formula; case; theory; remark; result
one excess H2O in molecular or dissociated (2 OH) form in a-InGaZnO (In/Ga/Zn = 5/1/6); at a site beside a void where it rests at charge 0 as two hydroxyls, with O bonded to Zn at 2.01 Å, Zn at 2.18 Å, In at 2.21 Å, and O bonded to Ga at 2.04 Å, In at 2.35 Å, Zn at 2.38 Å, Fermi level at the conduction band minimum, against water vapour; HSE06 hybrid DFT; "a learned potential made the glass; not checked against measurements, and a related check on crystals missed; without dispersion; one site in one model; includes a lasting rearrangement of the glass"; formation energy in charge state 0 -0.72 eV
intermediate in the aqueous cleavage of the Ge-H bond of GeH2(GeH3)-H (a cluster model of germanium) by OH⁻; "3 further explicit waters, etchant at 1 mol/L, direct path with no adduct; at this point: with the bond broken and a new group on the center"; ωB97M-V/SMD//B3LYP-D4; -; "partial charge on the central Ge from IAO population analysis 0.68 e; IAO partial charge of the leaving hydrogen atom -0.54 e; Ge-O WBO (newly formed bond) 0.75"
F_O in amorphous In-Ga-Zn-O (In:Ga:Zn = 1:3:6); O site with d(O–Ga) = 1.87 Å and d(O–Zn) = 1.97, 2.05, 2.05 Å in the defect-free cell, εF at CBM, μ = ½E(F2) and ½E(O2); HSE06 hybrid DFT; "a learned potential made the glass; not checked against measurements; one site in one model; includes a lasting rearrangement of the glass"; formation energy in charge state +1 -0.62 eV
gas-phase dissociative electron attachment e⁻ + IrCp(CO)(PF3) → Ir(CO)(PF3) + Cp⁻; -; B2GP-PLYP-D3(BJ)//ωB97X-D3(BJ); not checked against measurements; thermodynamic threshold energy at 0 K 2.77 eV
amorphous In-Ga-Zn-O (In:Ga:Zn = 2:1:2); O atom (bonded to 1 In, 1 Ga and 1 Zn at 1.82 to 2.06 Å), melt-quench model no. 1, without defects; r2SCAN with semicore states; "such values missed their lab check; a learned potential made the glass; the sign means little, as η is near 1"; ¹⁷O QCC (C_Q) 5.03 MHz
the reaction IrCl(CO)2* → Ir(CO)2* + Cl* on Al/Ir-terminated IrAl(110); -; r2SCAN+rVV10//rev-vdW-DF2; this method puts whole depositions too far uphill; ΔrE for separately adsorbed species -0.30 eV
gas-phase reaction ScBr3 + HCl → ScBr2Cl + HBr; -; collision-limit rate theory on r2SCAN-D4//ωB97X-D3(BJ); "the same calculation in ωB97M-V missed its lab check on rates; no saddle was found, and the real rate may be far lower"; "common logarithm of an upper bound on the second-order rate coefficient in cm³ molecule⁻¹ s⁻¹ at 100 °C in the infinite-pressure limit -9.5; common logarithm of an upper bound on the second-order rate coefficient in cm³ molecule⁻¹ s⁻¹ at 200 °C in the infinite-pressure limit -9.5; common logarithm of an upper bound on the second-order rate coefficient in cm³ molecule⁻¹ s⁻¹ at 300 °C in the infinite-pressure limit -9.4; common logarithm of an upper bound on the second-order rate coefficient in cm³ molecule⁻¹ s⁻¹ at 400 °C in the infinite-pressure limit -9.4"
surface of amorphous InGaZnO4, initially clean, with HCl adsorbed at an areal density of 12.0 nm⁻²; removal of one surface atom as H2O(g), 1.16 nm^2 surface supercell; RPBE//r2SCAN+rVV10; "not checked against measurements; a rebuilt layer, which a real surface needn't reach; an upper bound; one patch of a glass that a learned potential made"; E_removal (easiest site found, any ligands from the surface) 0.67 eV
the gas-phase reaction Sr(EtCp)2 → Sr(EtCp) + EtCp; -; r2SCAN-D4//PBE0-D3(BJ); not checked against measurements; reaction enthalpy for bond cleavage at 298 K 352.1 kJ mol⁻¹
amorphous In-Ga-Zn-O (In:Ga:Zn = 2:1:1); O atom (bonded to 2 In, 1 Ga and 1 Zn at 1.99 to 2.29 Å), melt-quench model no. 2, without defects; HSE06 on r2SCAN geometries; "such values missed their lab check; a learned potential made the glass"; ¹⁷O QCC (C_Q) 2.83 MHz
amorphous In-Ga-Zn-O (In:Ga:Zn = 1:2:1); "O atom (bonded to 1 In and 2 Ga; 3.50 Å from the defect) at an O vacancy holding one H (charge +1; as H on metal; the missing O was bonded to 1 In, 2 Ga and 1 Zn; nearest metals Ga at 1.8 Å, Ga at 2.1 Å, In at 2.2 Å, Zn at 2.4 Å and Zn at 3.6 Å)"; r2SCAN meta-GGA; "such values missed their lab check; a learned potential made the glass"; "¹⁷O QCC (C_Q) 6.53 MHz; η (EFG) 0.20"
complex of Re_Mo and a nearby H adatom in unsupported monolayer 2H-MoS2; -; r2SCAN+rVV10; such values missed their lab check; "transition level ε(2+/1+) measured from the VBM -0.04 eV; transition level ε(2+/1+) measured down from the CBM 1.80 eV; (+2/+1) charge transition level relative to the vacuum level -6.20 eV; transition level ε(1+/0) measured from the VBM 0.52 eV; transition level ε(1+/0) measured down from the CBM 1.25 eV; (+1/0) charge transition level relative to the vacuum level -5.64 eV"